Calculated properties

non-crystalline Ga-Zn oxide of metal composition Ga:Zn = 2:1, O atom (bonded to 1 Ga and 2 Zn at 1.87 to 1.96 Å), defect-free quenched configuration #5; HSE06 on r²SCAN geometries (remark: such values missed their lab check; a learned potential made the glass; the sign means little, as η is near 1); ¹⁷O C_Q -4.26 MHz
glassy GeSe$_{2}$, one NH3 molecule, lowest-energy solute site in one amorphous cell, centred 2.51 Å from the nearest atom of the solute-free host, minimum solute–host separation r(N–Se) = 2.71 Å; r²SCAN+rVV10 (remark: not checked against measurements; a learned potential made the glass; counted from a lower form of the glass); E$_{sol}$ (vs. free gas, < 0 if bound) -0.67 eV; zero-point energy (ZPE) contribution to the energy of solution 0.07 eV
O interstitial near the amorphous HfO$_{2}$/amorphous In$_{2}$O$_{3}$ interface, located 2.9 Å inside the amorphous In$_{2}$O$_{3}$ layer from interface 2, coordinated by 1 Hf + 2 In at charge +1 and by 4 In at charge -2; r2SCAN meta-GGA (remark: one site in one model; the glass itself may hold the carrier; the defect moves or rebonds away from this site; a charge may be bound only by the small cell; the same calculation in HSE06 missed its lab check); +1/0 CTL referenced to the VBM of amorphous In$_{2}$O$_{3}$ 0.45 eV
F + SiH$_{2}$Cl$_{2}$ → HF + SiHCl$_{2}$ (abstraction, gas phase); ωB97M-V on a saddle from the learned potential OrbMol-v2 (remark: not checked against measurements; DFT didn't confirm this saddle); TS electronic energy relative to isolated reactants (doublet surface) -2.5 kJ/mol
substitutional Zn on an Al site near the amorphous Al$_{2}$O$_{3}$/amorphous InGaZnO$_{4}$ interface, 4.9 Å from interface 2 in a-Al$_{2}$O$_{3}$, coordinated by 5 O; r2SCAN meta-GGA (remark: one site in one model; shallow levels aren't counted); stable charge state at the VBM of amorphous InGaZnO$_{4}$ 0.00 e; q(E$_{F}$ = E$_{CBM}$), a-InGaZnO$_{4}$ -1 e
perovskite cell of 8 BaZrO$_{3}$ units with co-substitution of 1 Zr by Y and 1 O by F, energetically most favorable arrangement found, stress-free monoclinic cell (Cm); DFT-LDA (remark: not checked against measurements); calculated band gap 3.2 eV
In-doped wurtzite GaN with In on 8.33% of cation sites, (0001) thin film, in-plane biaxial strain -3%, one Ga$_{44}$In$_{4}$N$_{48}$ quasirandom supercell, homogeneous ferroelectric switching along the path through the planar h-BN-like configuration; DFT-LDA (remark: not checked against measurements); transition-state energy for polarization switching, relative to the initial polar state 686.9 meV per formula unit; end-point energy difference of the switching path (final minus initial) at fixed dopant arrangement 0.0 meV per formula unit; half of the polarisation reversal 2P_s along the c-axis 147.3 μC/cm²
hydroxylated anatase TiO$_{2}$(001) slab with 4.7 terminally bound OH per nm² of surface, surface Ti atom (bonded to 4 O, and to O of the adsorbate; 1.5 Å below the adsorbate-free surface's top heavy atom) beside reacted acetone (turned into C3H7O2 (with OH from the slab, on Ti)), at a coverage of 0.78/nm²; HSE06 ΔSCF on r²SCAN+rVV10 geometries (remark: the real surface's full reconstruction is left out; its calibration, in a metal, may not carry over; other products may be lower; less sure for a transition metal in a compound); BE(Ti 2p3/2) relative to E$_{vac}$ of the surface prior to adsorption (single-line experimental calibration) 463.37 eV
polar Pca2₁ ZrO$_{2}$ with cation-site Gd and anion-site F fractions of 12.5% and 6.25% respectively, fully relaxed, one Zr$_{28}$Gd$_{4}$O$_{60}$F$_{4}$ SQS, uniform switching through the tetragonal P4_2/nmc structure; DFT (PBEsol) (remark: the same calculation in r2SCAN+rVV10 missed its lab check; the tetragonal structure is distorted; real films switch at far lower fields); forward-switching intrinsic E$_{c}$, from the steepest gradient of the energy–polarization path 13.1 MV/cm; intrinsic coercive field from the maximum slope of the switching path, backward 7.8 MV/cm
Al on Ga's site near the interface of amorphous Al2O3 on β-Ga2O3(-201), distance into β-Ga$_{2}$O$_{3}$ from interface 1: 2.3 Å; r2SCAN meta-GGA (remark: one site in one model; shallow levels aren't counted); stable charge across the gap of β-Ga2O3 0.00 e
B4 ZnO, Ag$_{Zn}$–Al$_{Zn}$ center, charge +1, C1 symmetry, local vibrational mode: the 4th highest of 8, mostly of atoms other than the defect's Al; r2SCAN meta-GGA; fraction of the mode's kinetic energy on an O atom 1.80 Å from the defect's Al (larger fraction of 2 such atoms) 0.32; mode kinetic energy fraction on O at 1.80 Å from the defect Al atom (lower value of 2 such neighbors) 0.32; squared amplitude of the normalised mass-weighted eigenvector on one O atom at a distance of 1.79 Å from the defect Al 0.22; squared amplitude of the normalised mass-weighted eigenvector on one O atom at a distance of 1.75 Å from the defect Al 0.07; fraction of the mode's kinetic energy localized on the defect's Al atom 0.04
Mo$_{3}$Al (Pm$\bar{3}$n), Ag$_{Al}$ center, rich limits from the elemental reference phases or the onset of spontaneous vacancy formation, neglecting secondary compound phases; RPBE on r²SCAN geometries (remark: not checked against measurements); heat of solution of bulk silver at the Mo-rich limit 1.56 eV; heat of solution of bulk silver at the Al-rich limit 2.48 eV